compound & case & theory & remark & result \\
\hline
the reaction BH* → B* + H* on Ru(10-15) & - & rev-vdW-DF2 & not checked against measurements & reaction energy (each species adsorbed separately) -0.26 eV \\
amorphous SiO2 with 4.1 OH per nm² & reaction [C4H12NSi]* + Mo(PhEt)2 → [C4H12NSi]Mo(PhEt)* + PhEt (Mo(PhEt)2 = bis(ethylbenzene)molybdenum) at a full inhibitor layer of bis(dimethylamino)dimethylsilane (bound by SiMe2(NMe2)2 + H* → SiC4H12N* + C2H7N; 2.1 per nm²), less one molecule per cell,, 1.45 nm² cell & r²SCAN+rVV10 & not checked against measurements; one patch of a glass that a learned potential made; the reference layer relaxed to a lower form; the slab has a lower form & reaction energy (from the separated reactants to the adsorbed products) 1.12 eV; reaction energy (from the separated reactants to the separated products) 1.64 eV \\
elementary step SiCl$_{2}$I* → SiCl$_{2}$* + I* on the Ru/Si-terminated (110) surface of RuSi in the CsCl structure type & - & RPBE//rev-vdW-DF2 & not checked against measurements & reaction energy (each species adsorbed separately) -0.13 eV \\
otherwise clean Si(001)-2×1 with one Ga atom in the nearest like top site not bonded to the site & reaction Cl* + H* → HCl(g) (recombinative desorption) at neighbouring atoms of two dimers in one row (Si-Cl and Si-H), 2.36 nm² supercell & RPBE//r²SCAN+rVV10 & not checked against measurements & reaction energy (to the separated products) 2.05 eV; reaction energy (to the adsorbed products, before desorption) 1.98 eV; desorption energy of the gaseous product 0.07 eV \\
hydrogen-terminated silicon (110) surface with one H atom on each topmost Si & reaction Si-H* + SiHCl3 → Si-SiHCl2* + HCl, surface cell area 1.25 nm² & r²SCAN+rVV10 & not checked against measurements & reaction energy (from the separated reactants to the adsorbed products) 0.59 eV; reaction energy (from the separated reactants to the separated products) 0.82 eV; reaction energy (from the separated reactants to the separated products, with the surface annealed) 0.70 eV; desorption energy of the gaseous product 0.23 eV \\
decomposition of chemisorbed or physisorbed PF$_{2}$ to surface-bound PF and F on Al/Rh-terminated RhAl(110) & - & rev-vdW-DF2 & not checked against measurements & reaction energy (each species adsorbed separately) 0.05 eV \\
reaction NH3* → NH2* + H* on Si-terminated ZrSi2(021) (axes c < a < b) & - & rev-vdW-DF2 & not checked against measurements & reaction energy (each species adsorbed separately) -1.08 eV \\
clean (111) facet of Cu & reaction HfCp2Me2 → Hf(C5H5)2Me* + Me* (HfCp2Me2 = bis(cyclopentadienyl)dimethylhafnium), surface cell area 0.88 nm² & RPBE//r²SCAN+rVV10 & not checked against measurements & reaction energy (from the separated reactants to the adsorbed products) 1.49 eV \\